formula & method & second reactant's reacting H–Si bond length [Å] & MBO of the reacting H–Si bond in reactant 2 \\
\hline
gas-phase silylation MnCp2 + SiH4 → Mn(SiH3)Cp + CpH & ωB97X-D3(BJ) & 1.48 & 0.96 \\